Calculated properties

Sb4Se3Te3 (C2/m) / SevenNet-l3i5+D3(BJ) (machine-learned potential) / heat of formation: -0.21 eV atom⁻¹
ordered Mg0.25Zn0.75O (#6) / SevenNet-0 (machine-learned potential) / heat of formation: -1.77 eV atom⁻¹
GeSSe (#9) / DFT (PBEsol) / heat of formation: -0.28 eV atom⁻¹
YSc2N3 (#71) / DFT (PBEsol) (remark: doubtful: it includes the strain energy of another functional's geometry) / heat of formation: -1.96 eV atom⁻¹